Computed values

Sb2SeTe2, free-standing 2D crystal, +1% uniaxial strain along a shortest lattice vector, other dimensions held; HSE06@PBE (remark: doubtful); ionization potential (IP): 5.57 eV